Relaxed structures from a DFT study of Cl on S's site at the Zn core of the 30° Shockley partial in ZnS (F-43m)

They can include metastable forms and reference structures, such as a clean host or a free molecule. Learned potentials proposed many of the starting structures, and made any amorphous part.

The defect in the dipole's cell (ClS287Zn288, charge +1), relaxed in r2SCAN:
576
Lattice="20.4859 -18.6917 0.9476 19.2474 18.6917 -1.1336 0 0 15.2456" pbc="T T T"
Zn 12.657 9.675 -0.458
Zn 25.93 9.769 -0.52
S 12.688 12.034 -0.459
S 25.894 12.073 -0.49
Zn 23.761 6.62 -0.425
S 17.081 8.91 -0.401
S 23.717 8.946 -0.428
S 19.317 12.061 -0.38
Zn 14.897 12.803 -0.382
Zn 21.532 12.861 -0.383
Zn 21.62 3.48 -0.265
S 21.568 5.831 -0.342
Zn 17.094 6.558 -0.338
S 21.551 15.178 -0.339
Zn 17.175 15.942 -0.301
Zn 19.181 9.786 -0.196
S 24.027 -0.402 -0.072
Zn 19.608 0.379 -0.086
Zn 26.157 0.434 -0.102
Zn 12.99 0.325 -0.019
S 22.007 -3.5 0.093
Zn 17.558 -2.729 0.093
Zn 24.199 -2.745 0.117
S 15.39 -3.515 0.168
S 28.751 -3.448 0.221
Zn 28.734 -5.836 0.31
S 13.264 -6.651 0.355
Zn 11.036 -2.729 0.389
Zn 30.989 -2.781 0.541
Zn 8.863 -5.833 0.553
S 8.837 -3.541 0.638
S 35.441 -3.547 0.627
Zn 4.521 -2.697 0.745
S 4.581 -0.371 0.849
S 31.181 -0.404 0.808
S 37.771 -0.413 0.757
Zn 35.605 0.384 0.803
Zn 2.422 0.416 0.914
Zn 9.139 0.309 0.967
S 35.746 2.71 0.983
Zn 4.834 3.519 1.095
Zn 31.474 3.602 1.114
S 9.324 2.676 1.223
S 31.449 5.894 1.183
Zn 29.257 0.625 1.318
S 29.257 2.87 1.349
Zn 7.119 6.591 1.255
S 11.558 5.759 1.417
Zn 27.033 6.686 1.357
S 27.017 8.988 1.372
Zn 24.826 12.88 1.432
Zn 11.569 3.368 1.468
S 24.859 5.855 1.483
Zn 13.756 6.537 1.501
S 13.769 8.9 1.455
S 20.427 8.928 1.521
Zn 15.959 9.682 1.522
Zn 22.62 9.757 1.485
S 16.008 12.026 1.517
S 22.616 12.068 1.501
Zn 18.207 12.834 1.55
S 16.117 2.705 1.611
S 22.743 2.715 1.645
Zn 18.298 3.469 1.643
Zn 24.894 3.536 1.56
S 18.238 5.814 1.559
Zn 20.418 6.588 1.562
S 18.262 15.16 1.598
Zn 20.478 15.969 1.58
S 20.735 -0.398 1.833
S 27.327 -0.387 1.831
Zn 16.311 0.367 1.823
Zn 22.898 0.385 1.819
S 14.166 -0.412 1.889
S 23.082 -15.942 2.026
S 18.688 -3.504 2.006
S 25.358 -3.49 2.041
Zn 20.868 -2.734 1.987
Zn 18.709 -15.171 2.059
S 18.763 -12.842 2.128
S 25.373 -12.827 2.119
Zn 20.972 -12.051 2.102
S 20.986 -9.715 2.121
Zn 23.192 -8.944 2.128
S 16.555 -6.616 2.147
S 23.185 -6.599 2.092
Zn 18.743 -5.833 2.09
Zn 25.389 -5.847 2.131
Zn 27.565 -2.758 2.09
Zn 14.259 -2.73 2.07
Zn 14.415 -12.039 2.212
S 14.392 -9.732 2.249
S 27.621 -9.737 2.195
Zn 16.586 -8.935 2.166
S 29.848 -6.614 2.233
Zn 29.833 -8.988 2.286
Zn 12.161 -5.866 2.269
S 12.123 -3.581 2.258
Zn 9.981 -8.929 2.392
S 9.953 -6.632 2.441
Zn 32.069 -5.888 2.391
S 32.112 -3.525 2.449
Zn 34.35 -2.773 2.537
S 5.58 -3.503 2.635
Zn 7.799 -2.689 2.565
S 7.833 -0.386 2.749
S 34.484 -0.427 2.697
Zn 32.355 0.425 2.737
Zn 38.879 0.397 2.673
S 1.315 -0.39 2.812
Zn 5.706 0.412 2.761
Zn 34.7 3.524 2.899
S 5.929 2.749 3.001
S 32.484 2.733 3.003
Zn 8.2 3.436 3.114
Zn 30.356 6.68 3.104
S 8.218 5.808 3.169
Zn 28.124 3.637 3.268
S 28.146 5.923 3.251
Zn 10.441 6.54 3.306
S 10.453 8.915 3.257
Zn 25.912 9.77 3.287
S 25.899 12.075 3.323
S 12.763 2.667 3.415
S 14.907 5.8 3.415
Zn 23.739 6.635 3.392
S 17.102 8.918 3.414
S 23.718 8.955 3.37
Zn 12.659 9.674 3.356
Zn 19.295 9.712 3.438
S 12.692 12.033 3.352
S 19.317 12.043 3.435
Zn 14.905 12.798 3.427
Zn 21.52 12.855 3.416
S 26.012 2.744 3.47
Zn 14.947 3.447 3.497
Zn 21.613 3.497 3.54
S 21.559 5.83 3.453
Zn 17.097 6.573 3.46
S 21.552 15.178 3.473
Zn 17.177 15.94 3.513
S 19.443 2.712 3.558
S 10.93 -0.539 3.696
S 17.446 -0.4 3.743
S 24.027 -0.404 3.74
Zn 19.608 0.379 3.726
Zn 26.155 0.436 3.709
Zn 12.991 0.326 3.792
Zn 21.998 -15.164 3.936
S 22.007 -3.501 3.905
Zn 17.558 -2.729 3.905
Zn 24.199 -2.746 3.928
S 19.779 -15.963 3.958
S 22.061 -12.827 4.004
Zn 17.684 -12.05 4.041
Zn 24.279 -12.056 4.024
S 24.302 -9.708 4.037
Zn 19.882 -8.94 4.027
S 19.862 -6.608 3.998
S 26.525 -6.595 4.048
Zn 22.057 -5.841 3.991
S 15.39 -3.516 3.979
S 28.751 -3.448 4.033
S 15.48 -12.85 4.107
S 17.682 -9.725 4.067
Zn 26.517 -8.958 4.092
Zn 15.44 -5.831 4.056
Zn 28.735 -5.836 4.122
Zn 13.292 -8.952 4.164
S 13.264 -6.651 4.167
Zn 11.036 -2.728 4.2
S 11.082 -9.712 4.284
Zn 8.863 -5.832 4.365
S 8.839 -3.54 4.449
S 35.442 -3.549 4.438
Zn 30.989 -2.782 4.352
Zn 4.52 -2.7 4.555
S 31.181 -0.404 4.62
S 37.771 -0.414 4.57
Zn 35.605 0.383 4.615
S 4.581 -0.372 4.66
Zn 2.423 0.416 4.726
Zn 9.139 0.309 4.778
S 35.746 2.709 4.795
Zn 4.834 3.519 4.906
Zn 31.474 3.601 4.925
S 9.325 2.676 5.034
S 31.449 5.894 4.994
Zn 29.257 0.624 5.13
Zn 7.12 6.591 5.067
S 29.258 2.869 5.161
S 11.559 5.76 5.229
Zn 27.028 6.689 5.167
S 27.016 8.99 5.178
Zn 24.819 12.877 5.239
Zn 11.57 3.369 5.278
S 24.857 5.856 5.292
Zn 13.757 6.54 5.308
S 13.776 8.902 5.266
S 20.421 8.933 5.323
Zn 15.976 9.681 5.317
Zn 22.615 9.744 5.28
S 16.01 12.026 5.33
S 22.614 12.063 5.306
Zn 18.215 12.82 5.346
S 16.119 2.706 5.422
Zn 18.298 3.478 5.449
Zn 24.89 3.54 5.37
S 18.243 5.819 5.363
Zn 20.429 6.6 5.355
S 18.263 15.153 5.409
Zn 20.476 15.968 5.388
S 22.74 2.716 5.451
S 20.735 -0.4 5.645
S 27.327 -0.387 5.642
Zn 16.311 0.369 5.633
Zn 22.896 0.388 5.629
S 14.167 -0.412 5.701
S 23.083 -15.942 5.837
S 18.688 -3.505 5.818
Zn 20.869 -2.735 5.799
Zn 18.709 -15.171 5.871
S 18.763 -12.842 5.939
S 25.373 -12.827 5.93
Zn 20.972 -12.051 5.913
S 20.986 -9.715 5.932
Zn 23.192 -8.944 5.939
S 23.185 -6.599 5.904
Zn 18.743 -5.834 5.902
Zn 25.389 -5.848 5.942
S 25.358 -3.49 5.853
Zn 27.565 -2.758 5.901
Zn 14.26 -2.73 5.881
Zn 14.415 -12.039 6.023
S 27.621 -9.737 6.006
Zn 16.587 -8.935 5.978
S 16.555 -6.616 5.959
S 29.85 -6.614 6.044
S 14.393 -9.733 6.06
Zn 29.833 -8.988 6.096
Zn 12.163 -5.865 6.08
S 12.124 -3.581 6.069
Zn 9.978 -8.929 6.203
Zn 32.072 -5.888 6.201
S 9.956 -6.631 6.253
S 32.112 -3.525 6.26
Zn 34.351 -2.775 6.347
S 5.58 -3.504 6.445
Zn 7.798 -2.689 6.375
S 34.484 -0.428 6.509
Zn 32.355 0.425 6.548
Zn 38.879 0.397 6.483
S 1.315 -0.39 6.623
S 7.833 -0.386 6.561
Zn 5.706 0.411 6.571
Zn 34.7 3.524 6.71
S 5.929 2.749 6.813
S 32.484 2.733 6.814
Zn 8.2 3.436 6.925
Zn 30.356 6.68 6.914
S 8.218 5.808 6.98
Zn 28.124 3.637 7.078
S 28.146 5.922 7.06
Zn 10.441 6.541 7.117
S 10.453 8.916 7.067
Zn 25.912 9.77 7.091
S 25.9 12.075 7.132
S 12.763 2.667 7.226
S 14.907 5.801 7.225
Zn 23.739 6.635 7.197
S 17.102 8.919 7.227
S 23.719 8.955 7.178
Zn 12.66 9.674 7.161
Zn 19.296 9.712 7.211
S 12.692 12.033 7.164
S 19.318 12.043 7.249
Zn 14.905 12.798 7.232
Zn 21.521 12.856 7.21
S 26.012 2.743 7.279
Zn 14.947 3.447 7.304
Zn 21.613 3.498 7.345
S 21.559 5.83 7.261
Zn 17.098 6.574 7.254
S 21.553 15.178 7.283
Zn 17.178 15.94 7.318
S 19.443 2.713 7.367
S 10.931 -0.538 7.507
Zn 19.608 0.379 7.536
Zn 26.155 0.436 7.52
S 17.446 -0.4 7.554
S 24.027 -0.403 7.55
Zn 12.991 0.326 7.603
Zn 21.998 -15.164 7.747
S 22.007 -3.5 7.717
Zn 17.558 -2.729 7.716
Zn 24.199 -2.746 7.74
S 19.78 -15.963 7.77
S 22.061 -12.827 7.815
Zn 24.279 -12.056 7.835
S 24.302 -9.708 7.848
Zn 19.882 -8.94 7.839
S 19.862 -6.608 7.81
Zn 22.057 -5.84 7.803
S 15.39 -3.516 7.791
S 28.751 -3.448 7.844
S 15.48 -12.85 7.918
Zn 17.684 -12.05 7.852
S 17.682 -9.725 7.878
Zn 26.517 -8.958 7.903
S 26.525 -6.595 7.859
Zn 15.441 -5.831 7.868
Zn 28.735 -5.836 7.932
Zn 13.293 -8.952 7.975
S 13.265 -6.651 7.979
Zn 11.036 -2.728 8.011
S 11.082 -9.712 8.094
Zn 8.863 -5.832 8.174
S 35.443 -3.549 8.25
Zn 30.989 -2.782 8.163
S 8.839 -3.539 8.261
Zn 4.521 -2.699 8.363
S 31.181 -0.404 8.431
S 37.771 -0.414 8.38
Zn 35.605 0.383 8.425
S 4.581 -0.371 8.472
Zn 2.423 0.416 8.536
Zn 9.138 0.309 8.588
S 35.746 2.71 8.606
Zn 4.834 3.519 8.717
Zn 31.474 3.602 8.736
S 9.324 2.676 8.845
S 31.449 5.894 8.805
Zn 29.257 0.624 8.941
Zn 7.119 6.591 8.878
S 29.257 2.869 8.971
S 11.558 5.759 9.04
Zn 27.032 6.686 8.976
S 27.018 8.988 8.984
Zn 24.826 12.881 9.045
Zn 11.569 3.368 9.088
S 24.858 5.854 9.1
Zn 13.756 6.538 9.115
Zn 20.418 6.59 9.148
S 13.77 8.9 9.078
S 20.427 8.929 9.125
Zn 15.961 9.683 9.113
Zn 22.621 9.758 9.072
S 16.009 12.026 9.142
S 22.616 12.069 9.11
Zn 18.209 12.835 9.143
S 16.118 2.705 9.233
Zn 24.894 3.536 9.179
S 18.239 5.815 9.169
S 18.262 15.16 9.221
Zn 20.478 15.97 9.195
S 22.742 2.716 9.258
Zn 18.298 3.47 9.256
Zn 16.311 0.368 9.444
Zn 22.897 0.386 9.439
S 14.167 -0.412 9.512
S 20.734 -0.398 9.457
S 27.327 -0.387 9.453
S 23.082 -15.942 9.649
S 18.688 -3.504 9.629
Zn 20.868 -2.733 9.61
Zn 18.709 -15.171 9.682
S 25.373 -12.827 9.742
Zn 20.972 -12.051 9.724
S 20.986 -9.715 9.744
S 23.185 -6.599 9.715
Zn 18.743 -5.833 9.713
S 25.358 -3.49 9.664
Zn 27.565 -2.759 9.712
Zn 14.26 -2.73 9.693
S 18.763 -12.842 9.751
Zn 14.415 -12.039 9.834
S 27.621 -9.737 9.818
Zn 16.586 -8.935 9.789
Zn 23.192 -8.944 9.75
S 16.555 -6.616 9.771
Zn 25.389 -5.847 9.753
S 14.392 -9.732 9.872
Zn 29.833 -8.987 9.907
S 29.849 -6.614 9.856
Zn 12.162 -5.865 9.892
S 12.123 -3.581 9.881
Zn 9.982 -8.929 10.012
Zn 32.07 -5.888 10.01
S 9.954 -6.631 10.064
S 32.112 -3.525 10.072
Zn 34.35 -2.773 10.156
Zn 7.799 -2.688 10.186
S 5.58 -3.502 10.256
S 34.483 -0.427 10.32
Zn 38.879 0.397 10.294
S 1.316 -0.39 10.434
S 7.833 -0.385 10.372
Zn 5.706 0.412 10.382
Zn 32.355 0.426 10.359
Zn 34.7 3.524 10.521
S 5.929 2.749 10.624
S 32.484 2.733 10.626
Zn 8.2 3.436 10.736
Zn 30.358 6.68 10.725
S 8.218 5.808 10.792
Zn 19.189 9.789 10.849
Zn 28.125 3.636 10.889
S 28.147 5.923 10.871
Zn 10.441 6.541 10.928
S 10.452 8.916 10.879
Zn 25.933 9.771 10.896
S 25.896 12.074 10.944
S 12.762 2.667 11.037
S 14.906 5.801 11.037
Zn 23.761 6.619 11.014
S 17.085 8.912 11.042
S 23.723 8.946 10.971
Zn 12.657 9.676 10.974
S 12.688 12.034 10.974
Zn 14.898 12.804 11.04
Zn 21.533 12.863 11.008
S 26.012 2.742 11.091
Zn 14.946 3.445 11.114
S 21.566 5.835 11.059
Zn 17.095 6.56 11.053
S 19.319 12.061 11.065
S 21.552 15.179 11.095
Zn 17.175 15.942 11.132
S 19.443 2.718 11.18
Zn 21.621 3.482 11.152
S 10.93 -0.539 11.319
Zn 19.609 0.38 11.348
Zn 26.157 0.434 11.331
S 17.447 -0.398 11.366
S 24.027 -0.402 11.362
Zn 12.991 0.325 11.414
S 22.007 -3.499 11.528
Zn 17.558 -2.728 11.527
S 19.779 -15.963 11.581
Zn 21.998 -15.164 11.558
S 22.061 -12.827 11.627
Zn 24.279 -12.056 11.646
S 19.862 -6.608 11.621
Zn 22.057 -5.84 11.614
S 15.39 -3.515 11.602
Zn 24.199 -2.745 11.551
S 15.48 -12.85 11.73
Zn 17.684 -12.05 11.663
S 17.682 -9.725 11.69
S 24.302 -9.708 11.66
Zn 26.517 -8.958 11.715
Zn 19.882 -8.94 11.65
S 26.525 -6.594 11.67
Zn 15.44 -5.831 11.679
Zn 28.734 -5.836 11.744
S 28.751 -3.448 11.655
Zn 13.292 -8.952 11.787
S 13.264 -6.651 11.79
Zn 11.036 -2.729 11.822
S 11.081 -9.712 11.906
Zn 8.864 -5.832 11.986
Zn 30.989 -2.781 11.974
S 8.838 -3.54 12.072
S 35.441 -3.547 12.061
Zn 4.522 -2.697 12.173
S 31.181 -0.404 12.242
S 37.771 -0.414 12.192
Zn 35.605 0.384 12.237
S 4.581 -0.371 12.283
Zn 2.422 0.416 12.348
Zn 9.138 0.31 12.399
S 35.746 2.71 12.417
Zn 4.834 3.519 12.529
Zn 31.474 3.602 12.548
S 31.449 5.894 12.616
S 9.324 2.677 12.657
Zn 7.119 6.59 12.69
Zn 29.257 0.625 12.752
S 29.257 2.87 12.783
Zn 27.04 6.688 12.789
S 27.012 8.989 12.801
Zn 11.569 3.368 12.901
S 11.559 5.76 12.852
S 24.866 5.85 12.914
Zn 13.756 6.539 12.931
S 13.772 8.902 12.889
Cl 20.414 8.934 12.946
Zn 15.957 9.699 12.939
Zn 22.838 9.817 12.895
S 22.604 12.08 12.927
Zn 24.833 12.89 12.861
S 16.114 2.706 13.045
Zn 24.896 3.529 12.993
S 18.225 5.824 12.987
Zn 20.437 6.373 12.982
S 15.999 12.032 12.952
Zn 18.191 12.831 12.969
S 18.261 15.157 13.032
Zn 20.476 15.969 13.01
S 22.74 2.719 13.074
Zn 18.291 3.461 13.073
S 14.166 -0.412 13.324
S 20.735 -0.397 13.268
S 27.327 -0.387 13.265
Zn 16.311 0.366 13.257
Zn 22.898 0.387 13.252
S 18.688 -3.503 13.44
Zn 20.869 -2.733 13.422
S 23.082 -15.942 13.46
Zn 18.709 -15.171 13.493
Zn 20.972 -12.051 13.536
S 23.185 -6.599 13.526
Zn 18.743 -5.833 13.525
S 25.358 -3.49 13.475
Zn 27.565 -2.758 13.524
Zn 14.259 -2.73 13.504
S 18.763 -12.842 13.562
S 25.373 -12.827 13.553
Zn 14.415 -12.039 13.646
S 20.986 -9.715 13.555
S 27.62 -9.737 13.629
Zn 16.586 -8.934 13.6
Zn 23.192 -8.944 13.562
S 16.555 -6.615 13.582
Zn 25.389 -5.847 13.565
S 14.392 -9.732 13.683
Zn 29.832 -8.987 13.719
S 29.848 -6.614 13.667
Zn 12.162 -5.865 13.703
S 12.123 -3.581 13.692
Zn 9.98 -8.929 13.825
Zn 32.069 -5.887 13.823
S 9.953 -6.632 13.875
S 32.111 -3.525 13.883
Zn 34.349 -2.772 13.969
Zn 7.801 -2.687 13.998
S 5.578 -3.499 14.068
S 34.484 -0.427 14.131
Zn 38.879 0.398 14.106
S 1.315 -0.391 14.246
S 7.833 -0.385 14.183
Zn 5.706 0.412 14.194
Zn 32.355 0.426 14.171
Zn 34.7 3.524 14.333
S 5.929 2.749 14.436
S 32.484 2.733 14.437
Zn 8.2 3.436 14.548
Zn 30.358 6.68 14.538
S 8.218 5.808 14.603
Zn 28.125 3.636 14.702
S 28.147 5.923 14.685
Zn 10.441 6.54 14.74
S 10.452 8.916 14.69
S 12.762 2.667 14.849
S 14.905 5.8 14.849
S 26.013 2.743 14.905
Zn 14.946 3.444 14.933
S 19.443 2.717 14.991
S 10.93 -0.539 15.13
S 17.446 -0.399 15.177
S 19.779 -15.963 15.392
Zn 21.998 -15.164 15.37
S 22.061 -12.827 15.438
S 19.862 -6.608 15.433
Zn 22.057 -5.84 15.425
S 15.48 -12.85 15.541
Zn 24.279 -12.056 15.458
Zn 17.684 -12.05 15.475
S 17.682 -9.725 15.501
S 24.302 -9.708 15.471
Zn 26.517 -8.958 15.526
Zn 19.882 -8.94 15.462
S 26.524 -6.594 15.482
Zn 15.44 -5.831 15.49
Zn 13.292 -8.952 15.598
S 11.08 -9.712 15.717
